Simulation summary

Crystal & Case & Functional & Remark & Result \\
\hline
the reaction CuO(hfac)* → CuO* + hfac* on Cu(111) & hfac: hexafluoroacetylacetonate & harmonic transition-state theory on rev-vdW-DF2 & this method missed its lab check on barriers & log10(k$_1$/s⁻¹), forward step, T = 200 °C 3.1; log10(k$_1$/s⁻¹), forward step, T = 300 °C 4.8; log10(k$_1$/s⁻¹), forward step, T = 400 °C 6.0; 300 °C reverse rate constant per site at unit coverages, log10(k/s⁻¹) 11.8 \\
reaction Ru(C6H6)* → Ru(cyclo[CCHCHCHCHCH])* + H* on Ru(10-11) & - & harmonic transition-state theory on rev-vdW-DF2 & this method missed its lab check on barriers & log10(k$_1$/s⁻¹), forward step, T = 200 °C 6.0; log10(k$_1$/s⁻¹), forward step, T = 300 °C 7.3; log10(k$_1$/s⁻¹), forward step, T = 400 °C 8.2; 300 °C reverse rate constant per site at unit coverages, log10(k/s⁻¹) 4.3 \\
decomposition of adsorbed CH$_2$CHCHCO to adsorbed CH$_2$CHCH and adsorbed CO on the Ir(211) surface & - & harmonic transition-state theory on RPBE//rev-vdW-DF2 & the saddle is mainly another motion than the bond's breaking & log10(k$_1$/s⁻¹), forward step, T = 200 °C 8.4; log10(k$_1$/s⁻¹), forward step, T = 300 °C 9.0; log10(k$_1$/s⁻¹), forward step, T = 400 °C 9.5; 300 °C reverse rate constant per site at unit coverages, log10(k/s⁻¹) -1.3; reactive sticking coefficient at 300 °C (log10) 0.0 \\
step NH$_2$* + O* → NH* + OH* on Al$_3$Ti(110) with Al termination & - & harmonic transition-state theory on r2SCAN+rVV10//rev-vdW-DF2 & the same calculation in rev-vdW-DF2 missed its lab check on barriers & log10 of the forward rate constant in s⁻¹ at 200 °C, per site at unit coverages 5.0; log10 of the forward rate constant in s⁻¹ at 300 °C, per site at unit coverages 6.4; log10 of the forward rate constant in s⁻¹ at 400 °C, per site at unit coverages 7.3; 300 °C reverse rate constant per site at unit coverages, log10(k/s⁻¹) 11.0 \\
CH$_2$C(O)CHC(CH$_2$)O* -> CH$_2$CCHC(CH$_2$)O* + O* on PtSi(011) with Si termination, in the b < a < c setting & - & harmonic transition-state theory on RPBE//rev-vdW-DF2 & the barrier may be too low, as DFT didn't follow the whole path & log10(k$_1$/s⁻¹), forward step, T = 200 °C 3.6; log10(k$_1$/s⁻¹), forward step, T = 300 °C 5.6; log10(k$_1$/s⁻¹), forward step, T = 400 °C 7.0 \\
H$_2$(ads) → 2 H(ads) on Mo(110) covered with 12.5 CO nm⁻² & cell cross-section 1.12 nm^2 & harmonic transition-state theory on r2SCAN+rVV10//rev-vdW-DF2 & the same calculation in rev-vdW-DF2 missed its lab check on clean surfaces' barriers & log10(k$_1$/s⁻¹), forward step, T = 200 °C 3.5; log10(k$_1$/s⁻¹), forward step, T = 300 °C 4.5; log10(k$_1$/s⁻¹), forward step, T = 400 °C 5.2; 300 °C reverse rate constant per site at unit coverages, log10(k/s⁻¹) 4.6; decadic logarithm of the reactive sticking coefficient at 300 °C in the absence of blocking by the layer -7.1 \\
loss of one Br atom from adsorbed SiBr$_2$I to the surface, forming SiBrI* and Br*, on Si-terminated WSi$_2$(112) in the tetragonal phase & - & harmonic transition-state theory on r2SCAN+rVV10//rev-vdW-DF2 & the same calculation in rev-vdW-DF2 missed its lab check on barriers; the saddle is mainly another motion than the bond's breaking & log10(k$_1$/s⁻¹), forward step, T = 200 °C 11.2; log10(k$_1$/s⁻¹), forward step, T = 300 °C 11.4; log10(k$_1$/s⁻¹), forward step, T = 400 °C 11.5; 300 °C reverse rate constant per site at unit coverages, log10(k/s⁻¹) 6.1 \\
SiH$_2$I* -> SiH$_2$* + I* on IrSi(011) with Si termination, in the b < a < c setting & - & harmonic transition-state theory on rev-vdW-DF2 & this method missed its lab check on barriers & log10(k$_1$/s⁻¹), forward step, T = 200 °C 11.4; log10(k$_1$/s⁻¹), forward step, T = 300 °C 11.6; log10(k$_1$/s⁻¹), forward step, T = 400 °C 11.8; 300 °C reverse rate constant per site at unit coverages, log10(k/s⁻¹) 9.8 \\
CH$_3$CH$_2$CH$_2$CH$_3$* → CH$_3$CH$_2$CH$_2$CH$_2$* + H* on the Al-terminated θ-CuAl$_2$(001) surface & - & harmonic transition-state theory on rev-vdW-DF2 & this method missed its lab check on barriers & log10(k$_1$/s⁻¹), forward step, T = 200 °C -1.8; log10(k$_1$/s⁻¹), forward step, T = 300 °C 0.6; log10(k$_1$/s⁻¹), forward step, T = 400 °C 2.3; 300 °C reverse rate constant per site at unit coverages, log10(k/s⁻¹) 3.0; reactive sticking coefficient at 300 °C (log10) -11.9 \\
splitting of surface-bound Ta(NH$_2$)(HF) into surface-bound Ta(NH$_2$) and HF on the nitrogen-terminated (10$\bar{1}$1) face of the epsilon phase of TaN & - & harmonic transition-state theory on rev-vdW-DF2 & this method missed its lab check on barriers; freeing the products takes more than this barrier; a reactant or product has no intact minimum & log10(k$_1$/s⁻¹), forward step, T = 200 °C 10.5; log10(k$_1$/s⁻¹), forward step, T = 300 °C 10.9; log10(k$_1$/s⁻¹), forward step, T = 400 °C 11.2 \\
dissociation of adsorbed SiBr$_3$ into SiBr$_2$* and Br* on Si-terminated NbSi$_2$(10$\bar{1}$2) & - & harmonic transition-state theory on RPBE//rev-vdW-DF2 & no saddle was found on the path & log10(k$_1$/s⁻¹), forward step, T = 200 °C 11.6; log10(k$_1$/s⁻¹), forward step, T = 300 °C 12.0; log10(k$_1$/s⁻¹), forward step, T = 400 °C 12.2; 300 °C reverse rate constant per site at unit coverages, log10(k/s⁻¹) 8.8 \\
MoF* → Mo* + F* on Si-terminated tetragonal MoSi$_2$(112) & - & harmonic transition-state theory on RPBE//rev-vdW-DF2 & - & log10(k$_1$/s⁻¹), forward step, T = 200 °C 4.7; log10(k$_1$/s⁻¹), forward step, T = 300 °C 6.0; log10(k$_1$/s⁻¹), forward step, T = 400 °C 6.9; 300 °C reverse rate constant per site at unit coverages, log10(k/s⁻¹) 7.3 \\
the reaction Ni(CH2CHCH2)* → Ni(CH2CHCH)* + H* on Ni-terminated δ-Ni2Si(100) (axes b < a < c) & - & harmonic transition-state theory on RPBE//rev-vdW-DF2 & - & log10(k$_1$/s⁻¹), forward step, T = 200 °C 4.9; log10(k$_1$/s⁻¹), forward step, T = 300 °C 6.3; log10(k$_1$/s⁻¹), forward step, T = 400 °C 7.2; 300 °C reverse rate constant per site at unit coverages, log10(k/s⁻¹) 10.3 \\
the reaction Si3H8* → SiH3SiHSiH3* + H* on Si-terminated CoSi2(111) precovered with 16.1 Si per nm² & 1.12 nm² cell & harmonic transition-state theory on r2SCAN+rVV10//rev-vdW-DF2 & the same calculation in rev-vdW-DF2 missed its lab check on clean surfaces' barriers & log10(k$_1$/s⁻¹), forward step, T = 200 °C 8.3; log10(k$_1$/s⁻¹), forward step, T = 300 °C 9.0; log10(k$_1$/s⁻¹), forward step, T = 400 °C 9.5; 300 °C reverse rate constant per site at unit coverages, log10(k/s⁻¹) -0.9; reactive sticking coefficient at 300 °C (log10) -3.6 \\
dissociation of adsorbed NHN into adsorbed N$_2$ and H on Rh(111) & - & harmonic transition-state theory on rev-vdW-DF2 & this method missed its lab check on barriers; the saddle is mainly another motion than the bond's breaking & log10(k$_1$/s⁻¹), forward step, T = 200 °C 7.1; log10(k$_1$/s⁻¹), forward step, T = 300 °C 8.3; log10(k$_1$/s⁻¹), forward step, T = 400 °C 9.2; 300 °C reverse rate constant per site at unit coverages, log10(k/s⁻¹) -3.0 \\
dissociation of adsorbed BF$_2$ into adsorbed BF and F on W(110) & - & harmonic transition-state theory on r2SCAN+rVV10//rev-vdW-DF2 & the same calculation in rev-vdW-DF2 missed its lab check on barriers & log10(k$_1$/s⁻¹), forward step, T = 200 °C 9.9; log10(k$_1$/s⁻¹), forward step, T = 300 °C 10.4; log10(k$_1$/s⁻¹), forward step, T = 400 °C 10.7; 300 °C reverse rate constant per site at unit coverages, log10(k/s⁻¹) 4.6 \\
reaction Ti(N(CH3)2)2Cl2* → Ti(N(CH3)2)Cl2* + N(CH3)2* on Si-terminated C54-TiSi2(111) precovered with 17.6 Si per nm² & cell cross-section 1.36 nm^2 & harmonic transition-state theory on RPBE//rev-vdW-DF2 & the surface itself rearranges; the layer rearranges into a lower form than its reference; the layer has a lower arrangement that the search missed; the saddle has no imaginary mode on a rigid slab; counts from the reactant's rearranged layer; the search may have missed a lower arrangement of the layer; DFT didn't follow the whole path; the reactant is unbound in this method, so this means little & log10(k$_1$/s⁻¹), forward step, T = 200 °C 7.9; log10(k$_1$/s⁻¹), forward step, T = 300 °C 8.6; log10(k$_1$/s⁻¹), forward step, T = 400 °C 9.0 \\
reaction CHOH* → CH* + OH* on Al-terminated γ-TiAl(110) & - & harmonic transition-state theory on rev-vdW-DF2 & this method missed its lab check on barriers & log10(k$_1$/s⁻¹), forward step, T = 200 °C 12.8; log10(k$_1$/s⁻¹), forward step, T = 300 °C 12.8; log10(k$_1$/s⁻¹), forward step, T = 400 °C 12.8; 300 °C reverse rate constant per site at unit coverages, log10(k/s⁻¹) -6.2 \\
surface reaction Ta(CH$_3$CH(CH$_2$)CH$_3$)F$_4$(ads) + H(ads) → TaF$_4$(ads) + CH$_3$CH(CH$_3$)CH$_3$(ads) on aluminum-terminated Al$_3$Ta(110) & - & harmonic transition-state theory on optB88-vdW//rev-vdW-DF2 & the same calculation in rev-vdW-DF2 missed its lab check on barriers; a lower minimum lies just before the saddle & log10 of the forward rate constant in s⁻¹ at 200 °C, per site at unit coverages 9.2; log10 of the forward rate constant in s⁻¹ at 300 °C, per site at unit coverages 10.0; log10 of the forward rate constant in s⁻¹ at 400 °C, per site at unit coverages 10.5 \\
CCHCHCHC(a) → CCHCHCC(a) + H(a) on CoAl(110)-Al/Co & - & harmonic transition-state theory on optB88-vdW//rev-vdW-DF2 & the same calculation in rev-vdW-DF2 missed its lab check on barriers & log10(k$_1$/s⁻¹), forward step, T = 200 °C -5.7; log10(k$_1$/s⁻¹), forward step, T = 300 °C -2.4; log10(k$_1$/s⁻¹), forward step, T = 400 °C -0.1; 300 °C reverse rate constant per site at unit coverages, log10(k/s⁻¹) -0.5 \\
SiF$_2$N(CH$_3$)$_2$(a) → SiFN(CH$_3$)$_2$(a) + F(a) on NiSi(111)-Ni/Si & - & harmonic transition-state theory on rev-vdW-DF2 & this method missed its lab check on barriers; no saddle, as the path falls straight to the products & log10(k$_1$/s⁻¹), forward step, T = 200 °C 5.4; log10(k$_1$/s⁻¹), forward step, T = 300 °C 6.8; log10(k$_1$/s⁻¹), forward step, T = 400 °C 7.9 \\
dissociation of SiH$_3$OC(CH$_3$)(CHC(CH$_3$)(O))* into SiH$_2$OC(CH$_3$)(CHC(CH$_3$)(O))* and H* on Si-terminated RhSi(011) (MnP structure, b < a < c setting) & - & harmonic transition-state theory on optB88-vdW//rev-vdW-DF2 & the same calculation in rev-vdW-DF2 missed its lab check on barriers; a lower, chelated state may have been missed; the saddle is mainly another motion than the bond's breaking & log10(k$_1$/s⁻¹), forward step, T = 200 °C 12.1; log10(k$_1$/s⁻¹), forward step, T = 300 °C 12.2; log10(k$_1$/s⁻¹), forward step, T = 400 °C 12.3 \\
reaction of adsorbed HI with adsorbed O to give adsorbed OH and adsorbed I on the (110) surface of NiAl terminated by both Al and Ni & - & harmonic transition-state theory on optB88-vdW//rev-vdW-DF2 & the same calculation in rev-vdW-DF2 missed its lab check on barriers; no saddle, as the path falls straight to the products & log10 of the forward rate constant in s⁻¹ at 200 °C, per site at unit coverages 11.3; log10 of the forward rate constant in s⁻¹ at 300 °C, per site at unit coverages 11.3; log10 of the forward rate constant in s⁻¹ at 400 °C, per site at unit coverages 11.3; 300 °C reverse rate constant per site at unit coverages, log10(k/s⁻¹) 3.9 \\
cyclo[C(CCH)CCHCHCH]* → cyclo[C(CC)CCHCHCH]* + H* on Al/Ir-terminated IrAl(110) & - & harmonic transition-state theory on r2SCAN+rVV10//rev-vdW-DF2 & the same calculation in rev-vdW-DF2 missed its lab check on barriers & log10(k$_1$/s⁻¹), forward step, T = 200 °C 0.1; log10(k$_1$/s⁻¹), forward step, T = 300 °C 2.4; log10(k$_1$/s⁻¹), forward step, T = 400 °C 4.1; 300 °C reverse rate constant per site at unit coverages, log10(k/s⁻¹) 3.5 \\